Computed values

aqueous scission of the indium–oxygen bond in In(OH)F(H2O)-OIn(OH)2(H2O) (a molecular model for In2O3) by HF in the presence of H3O⁺, explicit solvation by 3 extra waters, 1 molar etchant in preassociated form, bond from metal to entering group formed first; ωB97M-V/SMD//B3LYP-D4 (remark: this method missed its lab check; the change with temperature is unreliable; the metal has fewer neighbors than in many solids, so may react far more easily than its film; the metal may hold too few waters; ωB97M-V's barriers on metals are below measured ones; forms with a further bridge, which can be much lower, were left out); maximum Gibbs energy rise from the reactants or any minimum to a later transition state at 80 °C 49.4 kJ mol⁻¹; log10 of the reaction rate per bond in 1/s from the Eyring equation at 80 °C with the preassociated etchant complex at 1 M 5.6
Pca2₁ Hf0.5Zr0.5O2, film orientation (111), biaxial strain 0%, one Hf16Zr16O64 SQS, switching path: uniform, via Pbcm, oxygen through the cation planes; LDA (remark: the same calculation in r2SCAN+rVV10 missed its lab check; real films switch at far lower fields); forward-switching intrinsic Ec, from the steepest gradient of the energy–polarization path 16.7 MV/cm; backward intrinsic coercive field (maximum-slope estimate from the switching path) 16.8 MV/cm
a-SiO2 (4.1 OH/nm²), reaction O-H* + Mo(C6H6)2 → O-Mo(C6H6)(C6H6·H)* at a full inhibitor layer of bis(dimethylamino)dimethylsilane (bound by SiMe2(NMe2)2 + H* → SiC4H12N* + C2H7N; 2.1 per nm²), less one molecule per cell,, 1.45 nm² of surface per supercell; optB88-vdW//r²SCAN+rVV10 (remark: not checked against measurements; a spectator ligand has slipped on or left its metal; one patch of a glass that a learned potential made; the reference layer relaxed to a lower form; the slab has a lower form); reaction barrier from the adsorbed state 1.85 eV
amorphous In-Ga oxide (In:Ga = 1:1), hydroxyl's O at interstitial H (charge +1); r²SCAN with a full core hole (remark: such values missed their lab check; a learned potential made the glass; some sites include a lasting rearrangement of the glass); highest value over 16 sites of the oxygen K-edge X-ray absorption onset shift, referenced to the same atom without the defect 2.60 eV; site-to-site variation in the shift of the oxygen K-edge onset (1σ, 16 sites) 0.39 eV; shift of the onset of the O K-edge absorption (relative to the same atom without the defect, mean over the 3 sites where it's bonded to 2 In) 2.01 eV; site-averaged O K-edge onset shift ΔE_onset for O bonded to 2 In and 1 Ga (5 sites, relative to the same atom in the defect-free cell) 2.05 eV; shift of the onset of the O K-edge absorption (relative to the same atom without the defect, mean over the 3 sites where it's bonded to 3 In) 2.08 eV; site-averaged O K-edge onset shift ΔE_onset for O bonded to 1 In and 1 Ga (4 sites, relative to the same atom in the defect-free cell) 1.58 eV
hcp cobalt metal (P63/mmc), point defect Nb_Co; PBEsol (remark: the same calculation in RPBE missed its lab check); relaxation volume ΔV_rel 5.4 Å³; formation energy sensitivity to equibiaxial tensile strain in the (001) plane, ∂E_form/∂ε -123 meV/%; formation energy change per unit tensile strain under [100] uniaxial stress -36 meV/%
BeO (beryllium monoxide) (P63mc), growth-type intrinsic stacking fault (I1) on (0001), spacing between periodic images d = 50 Å; TASK on r²SCAN geometries (remark: not checked against measurements); calculated narrowing of the energy gap Eg 0.025 eV; ΔE_VBM (E_VBM minus that of the perfect crystal) 0.007 eV; conduction-band-edge shift with respect to the defect-free crystal, ΔE_CBM -0.018 eV
pristine (0001) facet of Ru, ordered monolayer of the thiol C12H10S (R-SH → RS* + ½ H2, R = biphenyl-4-yl), surface density 4.54 molecules per nm², 2 in each cell; rev-vdW-DF2; mean count of surface attachment bonds 3 per molecule; average S(molecule)–Ru(surface) bond distance 2.32 Å
hydroxylated monoclinic HfO2(-111), with 2.3 terminal OH and 2.3 bridging OH per nm², surface O atom (bonded to 2 Hf, and to Hf of the adsorbate; 0.6 Å below the adsorbate-free surface's top heavy atom) beside the adsorbed product of the step O-H* + HfI4 → O-HfI3* + HI, coverage 0.76 per nm²; r²SCAN ΔSCF on r²SCAN+rVV10 geometries (remark: its lab check passed, but had no case like this; the product may have lower forms); O 1s XPS peak position on a binding-energy scale zeroed at the adsorbate-free surface's vacuum level and calibrated with one measured line 535.38 eV; ΔBE(O 1s) vs. the substrate peak 0.18 eV; initial-state O 1s chemical shift referenced to the substrate signal 0.20 eV; final-state (screening) contribution to the O 1s binding energy shift from the substrate line -0.02 eV
gaseous TaF3Cl2, name: dichlorotrifluorotantalum; ωB97M-V//ωB97X-D3(BJ); Cl 3p contribution to the hole orbital after ionisation without geometry relaxation 85 %; F 2p contribution to the hole orbital after ionisation without geometry relaxation 13 %; √⟨r²⟩ of the orbital emptied upon vertical ionization 1.5 Å
4H-SiC(000-1) with all other sites capped by H, reaction SiH2(g) → SiH2* (addition to dangling bonds; one Si atom bonds to the bare site) at a bare C atom, neighbouring C capped by H, 0.98 nm² simulation cell; rev-vdW-DF2//r²SCAN+rVV10 (remark: not checked against measurements; a structure isn't fully relaxed); reaction energy with the separated reactants as the zero of energy, to the product -3.24 eV
conversion of singlet octahedral [GaF3(OH)(H2O)2]⁻ to singlet trigonal bipyramidal [GaF3(OH)(H2O)]⁻ in aqueous solution, water gained or lost referenced to the liquid; r²SCAN-D4/SMD//B3LYP-D4 with no outer waters (remark: not checked against measurements); standard-state Gibbs free energy change (25 °C) -19.6 kJ mol⁻¹
MoOF3* dissociation to MoOF2* + F* on O/Mo(110) with 10.7 O atoms/nm², slab area 1.12 × 10⁻¹⁴ cm² per cell; harmonic transition-state theory on optB88-vdW//rev-vdW-DF2 (remark: the same calculation in rev-vdW-DF2 missed its lab check on clean surfaces' barriers; the layer rearranges into a higher form than its reference, and a lower one may exist; the layer has a lower arrangement that the search missed); log10(kf/s⁻¹) at 200 °C 5.1; log10(kf/s⁻¹) at 300 °C 6.5; log10(kf/s⁻¹) at 400 °C 7.4
free-standing (111) slab of nonpolar orthorhombic (Pbcn) Hf0.5Zr0.5O2 with 5 cation layers, indices in the a, b, c = 4.9, 5.7, 5.2 Å setting, Hf/Zr alternating plane by plane, adsorbate-free; r²SCAN on r²SCAN+rVV10 geometries (remark: not checked against measurements; it may have no barrier to the lower form; only metastable); E_surf (mean of both faces) 1.40 J/m²; energy with respect to the bulk monoclinic (P21/c) phase 530.5 meV per cation; absolute vacuum-level difference between the two surfaces 0.16 eV
clean, flat (001) facet of I4/mmm-structured Al4Ca with Al termination, cut with its top layer 1.53 Å above the next (Al) layer, termination variant 1, primitive surface cell; r2SCAN; top interlayer relaxation Δd12 (negative = contraction) 0.5 %
a-GaZnO (Ga:Zn = 5:1), Ga atom (bonded to 5 O; 3.60 Å from the defect) at interstitial H (charge -1; as H on metal; nearest metals Ga at 1.6 Å, Ga at 2.4 Å, Ga at 2.9 Å, Ga at 3.0 Å and Zn at 3.1 Å); r2SCAN (remark: such values missed their lab check; a learned potential made the glass; usually not the lowest form at this charge); C_Q(⁷¹Ga) 13.3 MHz; asymmetry parameter η of the electric field gradient tensor 0.76
the gas-phase dissociative electron attachment e⁻ + AuCl(CNMe) → AuCl⁻ + CNMe, CNMe: methyl isocyanide; ωB97M-V//ωB97X-D3(BJ) (remark: not checked against measurements); 0 K thermochemical threshold energy 0.66 eV